DFT results

DFT-r2SCAN run on Hg2STe (P-4m2), +2% biaxial strain in the (001) plane finished: lattice parameter a = 4.522 Å, lattice parameter c = 6.037 Å, mass density = 7.544 g/cm^3, mean nearest-neighbour distance = 2.675 Å, shortest Hg–neighbor distance in the first coordination shell = 2.628 Å, longest Hg bond length in the first coordination shell = 2.816 Å
DFT-r2SCAN run on ordered In₀.₅Ga₀.₅As₀.₅Sb₀.₅ (P3m1, trigonal) finished: lattice parameter a = 4.311 Å, lattice parameter c = 7.178 Å, mass density = 5.479 g/cm^3, mean nearest-neighbour distance = 2.620 Å
r2SCAN+D3(BJ) run on Ta₃S₂ (I4/mmm, tetragonal) finished: lattice parameter a = 3.304 Å, mass density = 11.84 g/cm^3, mean nearest-neighbour distance = 2.567 Å, average nearest-neighbor distance around Ta (CN = 8) = 2.731 Å
DFT-r2SCAN run on zinc-blende gallium nitride (F4̄3m, cubic) finished: lattice parameter a = 4.498 Å, mass density = 6.112 g/cm^3, mean nearest-neighbour distance = 1.948 Å, shortest Ga–neighbor distance in the first coordination shell = 1.948 Å, longest Ga bond length in the first coordination shell = 1.948 Å; vs experiment: a = 4.5 Å (cubic), density = 6.095 g/cm³ (zincblende)
DFT-r2SCAN run on NbRb₂SeCl₅ (I4mm, tetragonal), at 6 GPa finished: lattice parameter a = 6.710 Å, lattice parameter c = 9.554 Å, mass density = 4.015 g/cm^3, mean nearest-neighbour distance = 2.601 Å, shortest Cl–neighbor distance in the first coordination shell = 2.387 Å, longest Cl bond length in the first coordination shell = 2.555 Å
DFT-HSE06 run on HgTl₂SiSe₄ (I4̄2m, tetragonal) finished: lattice parameter a = 8.134 Å, lattice parameter c = 6.786 Å, mass density = 7.052 g/cm^3, mean nearest-neighbour distance = 2.614 Å, shortest Hg–neighbor distance in the first coordination shell = 2.705 Å, longest Hg bond length in the first coordination shell = 2.705 Å; vs experiment: a = 8.003, c = 6.688 Å (tetragonal), density = 7.39 g/cm³ (tetragonal, X-ray density)
DFT-r2SCAN run on Al₂InP₃ (I4̄m2, tetragonal), +2% biaxial strain in the (001) plane finished: lattice parameter a = 4.044 Å, lattice parameter c = 16.50 Å, mass density = 3.220 g/cm^3, mean nearest-neighbour distance = 2.421 Å, shortest Al–neighbor distance in the first coordination shell = 2.394 Å, longest Al bond length in the first coordination shell = 2.406 Å
DFT-HSE06 run on ordered Hg₀.₂₅Mg₀.₇₅Se₀.₇₅Te₀.₂₅ (P3m1, trigonal), +1.2% biaxial strain in the (11-20) plane finished: lattice parameter a = 4.376 Å, lattice parameter c = 14.16 Å, mass density = 4.568 g/cm^3, mean nearest-neighbour distance = 2.638 Å, shortest Hg–neighbor distance in the first coordination shell = 2.680 Å, longest Hg bond length in the first coordination shell = 2.779 Å
DFT-r2SCAN run on CuAl2-type iron digermanide, +1.6% biaxial strain in the (110) plane finished: lattice parameter a = 5.961 Å, lattice parameter c = 4.988 Å, mass density = 7.539 g/cm^3, mean nearest-neighbour distance = 2.550 Å, shortest Fe–neighbor distance in the first coordination shell = 2.494 Å, longest Fe bond length in the first coordination shell = 2.590 Å; vs experiment: unstrained FeGe2 (tetragonal, I4/mcm): density = 7.7 g/cm³; unstrained FeGe2 (C16 type, I4/mcm): a = 5.911, c = 5.001 Å
DFT-r2SCAN run on Zn₄BeS₅ (I4̄m2, tetragonal) finished: lattice parameter a = 3.726 Å, lattice parameter c = 26.63 Å, mass density = 3.870 g/cm^3, mean nearest-neighbour distance = 2.276 Å, shortest Be–neighbor distance in the first coordination shell = 2.173 Å, longest Be bond length in the first coordination shell = 2.173 Å
DFT-r2SCAN run on Sr2TaNbO7 (Cm), -3% biaxial strain in the (001) plane finished: lattice parameter a = 6.690 Å, b = 10.00 Å, lattice parameter c = 5.863 Å, mass density = 4.843 g/cm^3, mean nearest-neighbour distance = 1.960 Å, shortest Sr–neighbor distance in the first coordination shell = 2.397 Å
DFT-r2SCAN run on InBiO4 (P2/c) finished: lattice parameter a = 4.947 Å, b = 5.875 Å, lattice parameter c = 5.394 Å, mass density = 8.218 g/cm^3, mean nearest-neighbour distance = 2.092 Å, β angle of the conventional unit cell = 91.66 deg